Simulation summary

the Ga5P4As(100) surface (space group Imm2, No. 44) (3.9 Å slab) was studied in HSE06@PBE, where its calculated energy gap equals 2.5 eV. Experiment gives bulk GaP0.8As0.2 (alloy, F-43m) a band gap of 2.06 eV (polycrystal, indirect, photovoltaic and luminescence).
A sheet of InCr3O4Cl4 was studied in GGA-PBE, where its net magnetization equals 0.8 μ_B/atom.
A neutral Si vacancy in TiTaSi2 (space group P-6m2) (36-atom cell) was studied in GGA-PBEsol, where its average DOS within approximately ±0.4 eV of the Fermi level equals 0.582 states/eV per atom.
the antifluorite Rb2Se(110) surface (space group Fm-3m, No. 225) (5.7 Å slab) was studied in PBE+D3, where its E_vac − E_CBM equals 1.6 eV.
Within HSE06@PBE, a neutral As-on-Sb antisite (site 2 of 2) in GaAl6As5Sb2 (space group Cm) (42-atom cell) is found to have a calculated largest energy gap near the Fermi level of 0.895 eV and a calculated energy separation between the highest filled and lowest empty states of 0.895 eV.
Sc incorporated on the Zr sublattice in ZrNbC2 (space group R-3m, No. 166) (Sc doping level: 14.3%) was studied in SCAN, where its average DOS within approximately ±0.4 eV of the Fermi level equals 0.286 states/eV per atom.
Ir2PdNiSi3Ge (space group Pm, No. 6) was studied in MACE-MPA-0 (machine-learned potential), where its ΔH_f equals -0.5 eV atom⁻¹.
A neutral S vacancy (next to 3 Mo) in ZrMoS4 (space group P-6m2) (54-atom cell) was studied in r2SCAN+D3(BJ), where its average nearest-neighbor outward relaxation at the defect site equals 0.025 Å and its largest displacement magnitude among host-lattice atoms equals 0.229 Å.
Within LDA, Al2In2P2AsSb (space group Pmm2) is found to have a ΔH_f of -0.3 eV atom⁻¹.
the TiMoN(100) surface (space group I-4m2, No. 119) (8.4 Å slab) was studied in optB88-vdW, where its E_vac − E_F equals 3.8 eV.
PbSi4CGe4 (space group Imm2, No. 44) was studied in r2SCAN+rVV10 (remark: doubtful), where its average DOS within approximately ±0.4 eV of the Fermi level equals 0.134 states/eV per atom.
BiSeI (space group Pnma, No. 62) was studied in GGA-PBEsol (remark: doubtful), where its hole effective mass m_h* harmonically averaged over directions equals 0.663 m_e.
Within r²SCAN, a two-dimensional (2D) nanosheet of Mo2S3Se (remark: doubtful) is found to have an E_vac − E_CBM of 4.1 eV.
Within GGA-PBEsol, Nb2V2CN3 (space group Imm2, No. 44) (remark: doubtful) is found to have an average DOS within approximately ±0.4 eV of the Fermi level of 0.431 states/eV per atom.
the NaSbSSe(11-20) surface (space group R3m, No. 160) (4.1 Å slab) was studied in GGA-PBE, where its E_vac − E_CBM equals 2.9 eV.
Within PBEsol+D3(BJ), a (010) film of CaF2 (about 7 Å thick, with H for the outermost F) is found to have a calculated energy gap of 4.7 eV.
A neutral native Ti interstitial in Bi2Ti4O11 (space group C2/m, No. 12) (34-atom supercell, referenced to the pure elements) was studied in GGA-PBE, where its defect formation energy equals 0.0 eV.
A neutral native Al interstitial in Al2SeS (space group R3m, No. 160) (simulation box of 28 atoms) was studied in PBE+D3, where its calculated largest energy gap near the Fermi level equals 0.645 eV and its calculated energy separation between the highest filled and lowest empty states equals 0.000 eV.
Within optB88-vdW, Rb incorporated on the Cs sublattice in CsHg2 (space group Fd-3m, No. 227) (1-in-8 replacement) (remark: doubtful) is found to have an average DOS within approximately ±0.4 eV of the Fermi level of 0.587 states/eV per atom.
Within MACE-MPA-0 (machine-learned potential), Te incorporated on the Bi sublattice in CaCdBiF (space group P4/nmm, No. 129) (1-in-8 replacement) is found to have a substitution energy of -0.8 eV.
A neutral Co-on-Si antisite (4-fold site) in CoNiSi4 (space group R-3m, No. 166) (simulation box of 24 atoms) was studied in rev-vdW-DF2, where its average DOS within approximately ±0.4 eV of the Fermi level equals 0.394 states/eV per atom, its spin polarization around the Fermi energy equals -11.03 %, its net spin magnetization integrated over the cell equals 1.699 μ_B and its largest local magnetic moment (spin contribution) equals 1.169 μ_B.
RbK2AuO (space group P4/mmm, No. 123) was studied in GGA-PBE (remark: doubtful: it includes the strain energy of another functional's geometry), where its mixing energy relative to K3AuO and Rb3AuO in the Pm-3m structure equals 2.084 meV/atom.
Within GGA-PBE, CuInTe2 (space group I-42d) is found to have a ΔH_f of -0.3 eV atom⁻¹. In experiments on it, the formation enthalpy is -107.1 kJ/mol.
A neutral S vacancy defect in SnPtS2Se2 (space group P-3m1, No. 164) (24-atom supercell, referenced to the pure elements) was studied in PET-OMat-S (machine-learned potential) (remark: doubtful: it includes the strain energy of another functional's geometry), where its defect formation energy equals 1.3 eV.